B3LYP-D4/C-PCM predicts that the third transition state in the aqueous cleavage of the Si-O bond of Si(OH)3-OH by H3PO4 (4 further explicit waters, etchant at 1 mol/L, associative path; at this point: Si-O breaks) has a Si–O_LG distance (LG: leaving group) of 2.266 angstrom and a magnitude of the imaginary frequency ν‡ of 96 cm^-1.

B3LYP-D4/C-PCM predicts that third intermediate, HF₂⁻(aq) cleavage of Si-O in SiF₃-OSiH₃ (cluster model of SiO₂) (6 further explicit waters, etchant at 1 mol/L, associative path; at this point: adduct) has a Si–O_LG distance (LG: leaving group) of 1.870 angstrom.

B3LYP-D4/C-PCM predicts that the fourth transition state in the aqueous cleavage of the Si-O bond of SiF3-OZr(OH)3 (a cluster model of a silicate of Zr) by water (3 further explicit waters, in pure water, associative path; at this point: H transfer) has a Si–O_LG distance (LG: leaving group) of 1.842 angstrom and a magnitude of the imaginary frequency ν‡ of 539 cm^-1.

B3LYP-D4/C-PCM gives the TS3 structure on the aqueous-phase pathway for Si–O scission of Si(OSiH₃)(OH)₂-OSiH₃ (a molecular model of SiO₂) by the HF₂⁻ anion (2 further explicit waters, etchant at 1 mol/L, associative path; at this point: Si-O breaks) a Si–O_LG distance (LG: leaving group) of 2.184 angstrom and a magnitude of the imaginary frequency ν‡ of 92 cm^-1.

B3LYP-D4/C-PCM gives the fourth intermediate in the aqueous cleavage of the Si-O bond of Si(OH)3-OB(OH)3⁻ (a cluster model of borosilicate glass) by HF with HCl (3 further explicit waters, etchant at 1 mol/L, its parts already together, associative path; at this point: adduct) a Si–O_LG distance (LG: leaving group) of 1.935 angstrom, a Si–F bond distance (new bond) of 1.694 angstrom and an angle of the new bond relative to the bond to the leaving group of 178 deg.

B3LYP-D4/C-PCM predicts that intermediate 3 for the water-mediated scission of the Si–O bond in Si(OH)₂F–OSiH₃ (model cluster for SiO₂) in aqueous solution (2 further explicit waters, in pure water, associative path; at this point: adduct) has a Si–O_LG distance (LG: leaving group) of 1.887 angstrom.

B3LYP-D4/C-PCM predicts that the Si(OSiH₃)(OH)₂-OSiH₃ cluster model of SiO₂ at the first transition state of silicon–oxygen bond scission by HF₂⁻ in water (6 further explicit waters, etchant at 1 mol/L, associative path; at this point: Si-F forms) has a Si–O_LG distance (LG: leaving group) of 1.645 angstrom, a magnitude of the imaginary frequency ν‡ of 116 cm^-1, a d(Si–F) of the forming bond of 2.079 angstrom and an angle between the forming bond and the leaving-group bond of 85 deg.

ωB97X-D3(BJ) gives the homogeneous gas-phase protolytic reaction between SiH₂I₂ and CH₃CH(CH₃)OH producing SiH₂IOCH(CH₃)₂ and HI a r(Si–O) for the bond formed in the first product of 1.63 angstrom, a Mayer bond order of the new Si-O bond in the first product of 1.21, a Hirshfeld charge of Si in the first product of 0.36 e, a newly formed H–I bond distance in product 2 of 1.61 angstrom and a MBO(H–I) for the new bond in the second product of 0.99.

B3LYP-D4/C-PCM predicts that the third intermediate in the aqueous cleavage of the Si-O bond of SiF3-OZr(OH)3 (a cluster model of a silicate of Zr) by OH⁻ (3 further explicit waters, etchant at 1 mol/L, associative path; at this point: adduct) has a Si–O_LG distance (LG: leaving group) of 1.850 angstrom.

B3LYP-D4/C-PCM gives TS2 for aqueous Si–O hydrolysis of Si(OSiH₃)(OH)₂-OSiH₃ (SiO₂ cluster model) by H2O (1 further explicit water, in pure water, associative path; at this point: Si-O breaks) a Si–O_LG distance (LG: leaving group) of 2.216 angstrom and a magnitude of the imaginary frequency ν‡ of 105 cm^-1.

B3LYP-D4/C-PCM predicts that TS1 for Si-O hydrolysis of Si(GeH₃)₃-OH (SiGe cluster model) in water (3 further explicit waters, in pure water, associative path; at this point: Si-O forms and H transfer) (remark: the vibrations don't confirm a saddle) has a Si–O_LG distance (LG: leaving group) of 1.719 angstrom, a magnitude of the imaginary frequency ν‡ of 14 cm^-1, a d(Si–O) of the forming bond of 1.844 angstrom and an angle between the forming bond and the leaving-group bond of 88 deg.

B3LYP-D4/C-PCM predicts that the first intermediate in the aqueous cleavage of the Si-O bond of Si(OH)3-OSi(CH3)3 (a cluster model of a silylated oxide or low-k film) by water (3 further explicit waters, in pure water, associative path; at this point: adduct) has a Si–O_LG distance (LG: leaving group) of 1.730 angstrom.

B3LYP-D4/C-PCM predicts that the intermediate for Si-O bond breaking in wet etching of SiO₂ by aqueous HF₂⁻ (cluster model Si(OSiH₃)(OH)₂-OSiH₃) (1 further explicit water, etchant at 1 mol/L, associative path; at this point: adduct) has a Si–O_LG distance (LG: leaving group) of 1.663 angstrom, a Si–F bond distance (new bond) of 1.755 angstrom and an angle of the new bond relative to the bond to the leaving group of 90 deg.

B3LYP-D4/C-PCM gives the intermediate in the aqueous cleavage of the Si-O bond of Si(OSiH3)(CH3)2-OSiH3 (a cluster model of a low-k organosilicate) by OH⁻ with N(CH3)4⁺ (3 further explicit waters, etchant at 1 mol/L, its parts already together, associative path; at this point: adduct) a Si–O_LG distance (LG: leaving group) of 1.898 angstrom.

B3LYP-D4/C-PCM predicts that the first intermediate along the pathway for aqueous Si–O cleavage by HF in SiO₂ modeled as the Si(OH)₂F-OSi(OH)₃ cluster (2 further explicit waters, etchant at 1 mol/L, associative path; at this point: adduct) has a Si–O_LG distance (LG: leaving group) of 1.669 angstrom.

B3LYP-D4/C-PCM predicts that the first intermediate in the aqueous cleavage of the Si-O bond of SiF3-OH by water (helped by H3PO4) (3 further explicit waters, etchant at 1 mol/L, associative path; at this point: adduct) has a Si–O_LG distance (LG: leaving group) of 1.656 angstrom.

B3LYP-D4/C-PCM predicts that the intermediate in the aqueous cleavage of the Si-O bond of Si(OH)3-OH by water (1 further explicit water, in pure water, associative path; at this point: adduct) has a Si–O_LG distance (LG: leaving group) of 1.715 angstrom.

B3LYP-D4/C-PCM predicts that the first transition state in the aqueous cleavage of the Si-O bond of Si(CH3)(OH)2-OSiH3 (a cluster model of a low-k organosilicate) by H3PO4 (2 further explicit waters, etchant at 1 mol/L, associative path; at this point: Si-O forms) has a Si–O_LG distance (LG: leaving group) of 1.633 angstrom, a magnitude of the imaginary frequency ν‡ of 118 cm^-1, a d(Si–O) of the forming bond of 2.370 angstrom and an angle between the forming bond and the leaving-group bond of 81 deg.

B3LYP-D4/C-PCM gives the first transition state in the aqueous cleavage of the Si-O bond of Si(OH)2F-OH by H3PO4 with H3O⁺ (3 further explicit waters, etchant at 1 mol/L, its parts already together, associative path; at this point: Si-O forms) a Si–O_LG distance (LG: leaving group) of 1.645 angstrom, a magnitude of the imaginary frequency ν‡ of 145 cm^-1, a d(Si–O) of the forming bond of 2.254 angstrom and an angle between the forming bond and the leaving-group bond of 81 deg.

B3LYP-D4/C-PCM gives the intermediate in the aqueous cleavage of the Si-O bond of Si(C(CH3)3)(OH)2-OSiH3 (a cluster model of a low-k film or a silane's monolayer) by water (helped by H3PO4) (3 further explicit waters, etchant at 1 mol/L, associative path; at this point: adduct) a Si–O_LG distance (LG: leaving group) of 1.915 angstrom.

ωB97X-D3(BJ) predicts that the product complex of the gas-phase ligand exchange Ni(dmap)2 + Si2H6 → NiH(dmap) + CH3N(CH3)CH2CH(CH3)OSiH2SiH3 (singlet; dmap: 1-dimethylamino-2-propoxide) has a Si–O separation for the bond created by the reaction of 1.65 angstrom and a silicon-oxygen bond order from Mayer analysis for the bond that the reaction forms of 1.09.

B3LYP-D4/C-PCM gives the fourth transition state in the aqueous cleavage of the Si-O bond of Si(OH)F2-OSi(OH)3 (a cluster model of SiO2) by two HF (3 further explicit waters, etchant at 1 mol/L, its parts already together, associative path; at this point: H transfer) a Si–O_LG distance (LG: leaving group) of 1.852 angstrom and a magnitude of the imaginary frequency ν‡ of 443 cm^-1.

B3LYP-D4/C-PCM gives the fourth transition state in the aqueous cleavage of the Si-O bond of SiF3-OAl(OH)3⁻ (a cluster model of a silicate of Al) by H3PO4 (3 further explicit waters, etchant at 1 mol/L, associative path; at this point: H transfer) a Si–O_LG distance (LG: leaving group) of 1.888 angstrom and a magnitude of the imaginary frequency ν‡ of 512 cm^-1.

ωB97X-D3(BJ) gives the reactant complex of the gas-phase ligand exchange Co(acac)2 + SiH2I2 → Co(acac)I + SiH2IOC(CH3)(CHC(CH3)(O)) (quartet; acac: acetylacetonate) a Si–O separation for the bond created by the reaction of 2.85 angstrom and a silicon-oxygen bond order from Mayer analysis for the bond that the reaction forms of 0.05.

B3LYP-D4/C-PCM predicts that the fourth transition state in the aqueous cleavage of the Si-O bond of SiF3-OSn(OH)3 (a cluster model of a silicate of Sn) by HF (3 further explicit waters, etchant at 1 mol/L, associative path; at this point: Si-O breaks and H transfer) has a Si–O_LG distance (LG: leaving group) of 2.816 angstrom and a magnitude of the imaginary frequency ν‡ of 65 cm^-1.

B3LYP-D4/C-PCM predicts that the intermediate in the aqueous cleavage of the Si-O bond of Si(C2H5)(CH3)2-OSiH3 (a cluster model of a silylated oxide or low-k film) by F⁻ (3 further explicit waters, etchant at 1 mol/L, associative path; at this point: adduct) has a Si–O_LG distance (LG: leaving group) of 1.862 angstrom, a Si–F bond distance (new bond) of 1.934 angstrom and an angle of the new bond relative to the bond to the leaving group of 174 deg.

B3LYP-D4/C-PCM gives the third transition state in the aqueous cleavage of the Si-O bond of SiF₃-OSiH₃ (a cluster model of SiO₂) by acid hydrolysis with H₃O⁺ (4 further explicit waters, etchant at 1 mol/L, associative path; at this point: Si-O breaks) a Si–O_LG distance (LG: leaving group) of 2.672 angstrom and a magnitude of the imaginary frequency ν‡ of 72 cm^-1.

B3LYP-D4/C-PCM predicts that the first transition state in the aqueous cleavage of the Si-O bond of Si(CH=CH2)(CH3)2-OSiH3 (a cluster model of a silylated oxide or low-k film) by OH⁻ (3 further explicit waters, etchant at 1 mol/L, associative path; at this point: Si-O forms) has a Si–O_LG distance (LG: leaving group) of 1.734 angstrom, a magnitude of the imaginary frequency ν‡ of 94 cm^-1, a d(Si–O) of the forming bond of 2.485 angstrom and an angle between the forming bond and the leaving-group bond of 177 deg.

B3LYP-D4/C-PCM predicts that the first transition state in the aqueous cleavage of the Si-O bond of Si(OSiH3)2(OH)-OH (a cluster model of SiO2) by HO2⁻ (keeping its O-O bond) (3 further explicit waters, etchant at 1 mol/L, associative path; at this point: Si-O forms) has a Si–O_LG distance (LG: leaving group) of 1.628 angstrom, a magnitude of the imaginary frequency ν‡ of 116 cm^-1, a d(Si–O) of the forming bond of 2.476 angstrom and an angle between the forming bond and the leaving-group bond of 83 deg.

B3LYP-D4/C-PCM predicts that the first transition state in the aqueous cleavage of the Si-O bond of Si(C6H5)(OH)2-OSiH3 (a cluster model of a low-k film or a silane's monolayer) by OH⁻ (3 further explicit waters, etchant at 1 mol/L, associative path; at this point: Si-O forms) has a Si–O_LG distance (LG: leaving group) of 1.681 angstrom, a magnitude of the imaginary frequency ν‡ of 171 cm^-1, a d(Si–O) of the forming bond of 2.404 angstrom and an angle between the forming bond and the leaving-group bond of 175 deg.

B3LYP-D4/C-PCM predicts that the second intermediate in the aqueous cleavage of the Si-O bond of Si(OH)2-O in the ring Si(OH)2O(SiH2O)3 (a cluster model of SiO2) by HF (3 further explicit waters, etchant at 1 mol/L, associative path; at this point: adduct) has a Si–O_LG distance (LG: leaving group) of 1.686 angstrom and an angle of the new bond relative to the bond to the leaving group of 89 deg.

B3LYP-D4/C-PCM predicts that the second transition state in the aqueous cleavage of the Si-O bond of SiF3-OHf(OH)3 (a cluster model of a silicate of Hf) by HF (3 further explicit waters, etchant at 1 mol/L, associative path; at this point: 2 H transfers) has a Si–O_LG distance (LG: leaving group) of 1.648 angstrom and a magnitude of the imaginary frequency ν‡ of 559 cm^-1.